Relaxed structures from a DFT study of the aqueous equilibrium [TiO(H2O)5]²⁺ + C3H6O3 ⇌ [Ti(C3H5O3)(OH)(H2O)3]²⁺ + 2 H2O; ligand, in any protonation state: L-lactate

They can include metastable forms and fragments. Learned potentials proposed many of the starting structures.

A dissolved species (3 C, 14 H, 8 O and 1 Ti atoms, charge +2, singlet), relaxed in B3LYP-D4 in a continuum of water:
26
pbc="F F F"
Ti 1.016 -0.53 0.592
O -0.279 0.638 0.786
C -1.413 1.4 0.477
C -1.15 2.316 -0.72
C -2.613 0.481 0.254
O -2.575 -0.74 0.258
O -3.728 1.164 0.063
H -1.658 2.012 1.363
H -2.012 2.977 -0.883
H -0.267 2.933 -0.505
H -0.969 1.726 -1.63
O 0.603 -0.612 -1.507
O -0.356 -2.033 0.82
O 1.779 -0.52 2.211
O 2.314 -2.15 0.099
O 2.472 0.779 -0.127
H 3.194 -2.179 0.51
H -0.224 -2.894 0.389
H 2.583 -0.98 2.508
H -0.33 -0.523 -1.768
H -4.482 0.556 -0.069
H 2.596 0.87 -1.087
H -1.265 -1.683 0.59
H 2.4 -2.546 -0.783
H 3.354 0.78 0.283
H 1.008 -1.244 -2.123

A dissolved species (3 C, 14 H, 8 O and 1 Ti atoms, charge +2, singlet), relaxed in B3LYP-D4 in a continuum of water:
26
pbc="F F F"
Ti 0.519 1.811 0.022
O -0.845 -1.282 1.043
C 0.224 -2.142 0.664
C -0.234 -3.213 -0.327
C 1.345 -1.296 0.091
O 1.324 -0.069 -0.041
O 2.386 -1.996 -0.262
H 0.653 -2.623 1.561
H 0.59 -3.899 -0.564
H -0.602 -2.749 -1.254
H -1.047 -3.79 0.136
O 1.783 2.709 0.482
O -0.853 3.341 0.086
O -0.195 1.169 1.88
O -1.375 0.628 -0.908
O 0.814 1.989 -2.009
H -1.528 -1.81 1.486
H -0.825 1.723 2.369
H -0.668 4.178 0.545
H 0.138 1.719 -2.654
H -2.24 1.066 -0.908
H -0.561 0.249 1.822
H -1.466 -0.153 -0.322
H -1.815 3.196 0.096
H 3.096 -1.423 -0.617
H 1.381 2.665 -2.417

A dissolved species (3 C, 12 H, 7 O and 1 Ti atoms, charge +2, singlet), relaxed in B3LYP-D4 in a continuum of water:
23
pbc="F F F"
Ti 0.095 -0.817 -0.864
O -0.51 0.875 -0.795
C -0.287 1.802 0.251
C -1.595 2.405 0.753
C 0.47 1.028 1.312
O 0.744 -0.162 1.1
O 0.804 1.662 2.394
H 0.384 2.6 -0.114
H -2.256 1.62 1.149
H -2.094 2.916 -0.082
H -1.386 3.14 1.543
O -0.59 -1.493 -2.33
O 1.917 -0.143 -1.566
O 1.282 -2.458 -0.351
O -1.428 -1.67 0.264
H 1.297 1.086 3.013
H -0.87 -2.282 -2.821
H 2.533 -0.757 -2.004
H 1.962 0.708 -2.034
H 0.949 -3.351 -0.546
H 1.745 -2.503 0.503
H -1.371 -1.677 1.236
H -1.794 -2.529 -0.01

A dissolved species (3 C, 16 H, 9 O and 1 Ti atoms, charge +2, singlet), relaxed in B3LYP-D4 in a continuum of water:
29
pbc="F F F"
Ti 0.325 0.356 1.78
O -1.852 -0.249 -1.058
C -0.929 -0.675 -2.057
C -0.832 0.332 -3.204
C 0.419 -0.877 -1.39
O 0.7 -0.536 -0.25
O 1.289 -1.46 -2.186
H -1.235 -1.66 -2.447
H -0.15 -0.035 -3.983
H -1.831 0.46 -3.647
H -0.474 1.305 -2.835
O 2.435 0.059 2.236
O -1.039 1.666 0.678
O 1.432 2.03 0.92
O -1.517 -0.793 1.604
O 0.646 -1.68 2.462
O -0.032 1.035 3.207
H -2.742 -0.212 -1.446
H 2.153 -1.557 -1.738
H 2.893 0.82 2.631
H 2.991 -0.231 1.492
H -1.783 1.985 1.215
H -1.434 1.181 -0.087
H 0.852 2.559 0.346
H 2.236 1.84 0.409
H -2.256 -0.438 2.123
H -1.82 -0.819 0.666
H 1.536 -2.066 2.425
H 0.018 -2.342 2.131

A dissolved species with 12 outer waters (3 C, 36 H, 19 O and 1 Ti atoms, charge +2, singlet), relaxed in B3LYP-D4 in a continuum of water:
59
pbc="F F F"
Ti -1.194 1.097 -0.528
O -2.093 2.391 0.401
C -1.729 2.891 1.666
C -2.818 2.652 2.711
C -0.42 2.211 2.032
O -0.005 1.293 1.304
O 0.217 2.64 3.072
H -1.522 3.974 1.586
H -3.009 1.575 2.83
H -3.743 3.149 2.386
H -2.514 3.074 3.68
O -2.16 0.926 -1.983
O 0.273 2.366 -1.171
O 0.178 -0.385 -1.116
O -2.019 -0.423 0.568
H 1.164 2.242 3.101
H -2.079 0.266 -2.758
H 1.169 2.287 -0.74
H 0.411 2.519 -2.16
H -0.238 -1.275 -1.286
H 1.047 -0.534 -0.627
H -1.356 -0.972 1.085
H -2.622 -1.092 0.146
O -1.123 -2.623 -1.821
H -0.712 -3.494 -1.925
H -1.936 -2.757 -1.276
O -3.331 -2.586 -0.244
H -3.232 -3.042 0.633
H -4.255 -2.686 -0.517
O -0.326 -2.056 1.786
H 0.453 -1.648 2.234
H 0.052 -2.537 1.033
O 4.148 -2.482 -1.167
H 3.677 -3.23 -1.567
H 4.645 -2.087 -1.901
O -1.804 -0.843 -3.855
H -1.644 -1.604 -3.252
H -0.895 -0.581 -4.119
O 0.864 -0.012 -3.861
H 1.642 -0.51 -4.154
H 0.796 -0.156 -2.892
O 2.594 1.71 2.844
H 2.754 1.911 1.887
H 3.313 2.125 3.345
O 2.013 -1 2.768
H 2.573 -1.53 3.356
H 2.244 -0.059 2.945
O -2.694 -3.521 2.22
H -2.513 -4.468 2.326
H -1.814 -3.086 2.243
O 2.655 1.995 0.083
H 3.437 2.368 -0.354
H 2.728 1.01 -0.021
O 0.59 2.683 -3.745
H 1.39 3.183 -3.969
H 0.796 1.74 -3.958
O 2.481 -0.7 0.06
H 3.084 -1.352 -0.373
H 2.408 -0.946 1.011

A dissolved species with 12 outer waters (3 C, 36 H, 19 O and 1 Ti atoms, charge +2, singlet), relaxed in B3LYP-D4 in a continuum of water:
59
pbc="F F F"
Ti -0.98 -0.296 -0.47
O -2.417 0.809 -0.548
C -2.608 1.995 0.189
C -3.909 1.959 0.984
C -1.378 2.137 1.072
O -0.491 1.268 0.973
O -1.32 3.142 1.871
H -2.615 2.856 -0.505
H -3.896 1.132 1.71
H -4.751 1.818 0.292
H -4.051 2.908 1.521
O -1.379 -1.568 -1.654
O 0.05 0.885 -1.837
O 0.925 -0.896 0
O -1.593 -1.349 1.163
H -0.458 3.147 2.482
H -0.754 -2.143 -2.186
H 0.743 0.396 -2.36
H -0.56 1.331 -2.512
H 1.1 -1.87 -0.127
H 1.342 -0.628 0.881
H -1.219 -1.054 2.052
H -1.442 -2.344 1.102
O 0.697 3.223 3.359
H 1.479 2.937 2.814
H 0.612 2.561 4.064
O 2.64 2.394 1.706
H 2.304 2.611 0.795
H 3.54 2.748 1.76
O 1.849 -0.512 -3.285
H 2.002 -0.145 -4.17
H 2.727 -0.547 -2.87
O -1.638 1.913 -3.535
H -1.257 2.135 -4.398
H -2.201 1.112 -3.69
O 0.49 -2.886 -2.997
H 0.321 -3.398 -3.803
H 1.037 -2.107 -3.258
O -1.127 -3.918 0.899
H -0.246 -3.909 0.455
H -0.992 -4.387 1.736
O 1.549 2.993 -0.69
H 1.023 2.253 -1.063
H 2.165 3.245 -1.395
O 1.969 -0.19 2.285
H 2.302 0.728 2.135
H 2.742 -0.737 2.566
O 4.098 -1.724 3.088
H 4.557 -2.154 2.348
H 3.832 -2.456 3.667
O -0.494 -0.559 3.421
H -0.447 -1.254 4.095
H 0.439 -0.414 3.124
O -3.08 -0.405 -3.623
H -3.046 -0.934 -4.435
H -2.541 -0.903 -2.971
O 1.223 -3.508 -0.462
H 2.072 -3.957 -0.33
H 1.062 -3.485 -1.436

A dissolved species with 12 outer waters (3 C, 38 H, 20 O and 1 Ti atoms, charge +2, singlet), relaxed in B3LYP-D4 in a continuum of water:
62
pbc="F F F"
Ti 0.703 1.06 1.429
O -0.535 2.276 1.887
C -1.628 3.07 1.506
C -1.19 4.213 0.593
C -2.746 2.197 0.925
O -2.865 1.005 1.22
O -3.58 2.829 0.149
H -2.071 3.497 2.426
H -2.025 4.906 0.422
H -0.374 4.765 1.08
H -0.838 3.829 -0.374
O 0.01 1.181 -0.608
O -0.687 -0.397 1.655
O 1.607 0.825 2.945
O 1.88 -0.476 0.579
O 2.105 2.414 0.749
H 2.076 -1.235 1.198
H -0.718 -1.335 1.277
H 2.481 0.359 3.097
H -0.527 0.448 -1.035
H -4.319 2.219 -0.223
H 1.974 2.945 -0.09
H -1.589 0.01 1.579
H 1.619 -0.888 -0.291
H 3.024 2.038 0.718
H 0.62 1.502 -1.289
O -2.013 0.29 -4.312
H -1.996 1.26 -4.331
H -1.422 0.022 -5.033
O 1.368 -3.936 0.009
H 1.458 -4.852 -0.347
H 1.432 -3.312 -0.747
O 2.392 -2.605 2.126
H 2.103 -3.236 1.418
H 1.727 -2.69 2.827
O 4.332 0.894 0.702
H 5.035 0.948 0.036
H 3.696 0.224 0.378
O 1.196 -1.76 -1.67
H 0.254 -1.5 -1.821
H 1.672 -1.535 -2.483
O -3.754 -0.896 -0.575
H -3.486 -0.329 0.183
H -4.093 -1.716 -0.185
O 1.598 -6.54 -0.841
H 2.405 -6.735 -1.344
H 0.875 -6.833 -1.418
O -0.996 -2.83 0.799
H -1.55 -2.783 0.005
H -0.179 -3.315 0.519
O 1.836 3.839 -1.469
H 2.398 3.509 -2.189
H 0.938 3.843 -1.838
O -1.321 -0.721 -1.863
H -1.56 -0.363 -2.752
H -2.177 -0.915 -1.412
O 3.965 -0.428 3.186
H 3.674 -1.301 2.856
H 4.359 0.005 2.401
O -5.379 1.337 -0.954
H -6.208 1.27 -0.454
H -4.987 0.434 -0.932

A dissolved species with 12 outer waters (3 C, 38 H, 20 O and 1 Ti atoms, charge +2, singlet), relaxed in B3LYP-D4 in a continuum of water:
62
pbc="F F F"
Ti 0.322 0.84 0.726
O -0.849 2.178 0.761
C -1.867 2.957 0.199
C -1.366 3.697 -1.044
C -3.11 2.107 -0.078
O -3.194 0.914 0.221
O -4.076 2.782 -0.634
H -2.187 3.697 0.955
H -2.14 4.38 -1.419
H -0.48 4.286 -0.771
H -1.096 2.985 -1.837
O -0.228 0.413 -1.286
O -1.164 -0.441 1.21
O 1.086 1.034 2.371
O 1.465 -0.9 0.463
O 1.891 1.839 -0.16
H 2.266 -1.03 1.04
H -1.132 -1.431 1.033
H 1.961 0.702 2.627
H -0.485 -0.527 -1.49
H -4.925 2.223 -0.808
H 2.066 1.61 -1.114
H -2.023 -0.056 0.888
H 1.706 -1.224 -0.444
H 2.761 1.708 0.333
H 0.454 0.653 -1.962
O 3.552 -1.178 2.11
H 4.2 -1.847 1.841
H 3.063 -1.57 2.879
O -1.039 -3.012 0.716
H -0.244 -3.411 1.17
H -1.805 -3.54 0.989
O 2.583 2.111 -5.036
H 2.055 1.775 -5.778
H 3.503 2.004 -5.325
O 2.01 -1.782 -2.037
H 1.088 -2.098 -2.178
H 2.582 -2.558 -2.139
O -6.23 1.453 -1.099
H -6.578 1.658 -1.981
H -5.932 0.51 -1.139
O 4.1 1.423 1.209
H 4.021 0.511 1.568
H 4.908 1.423 0.674
O 1.917 -2.31 3.954
H 1.164 -1.702 4.18
H 2.228 -2.679 4.795
O 1.114 -4.031 1.946
H 1.41 -3.442 2.682
H 1.865 -4.062 1.334
O 2.016 0.924 -2.647
H 2.237 1.31 -3.53
H 2.249 -0.029 -2.656
O -0.699 -2.168 -1.853
H -0.884 -2.601 -0.983
H -1.405 -2.441 -2.457
O -0.116 -0.553 4.372
H 0.158 0.083 3.676
H -0.946 -0.931 4.042
O -4.959 -0.952 -0.875
H -4.589 -1.306 -1.698
H -4.254 -0.379 -0.503
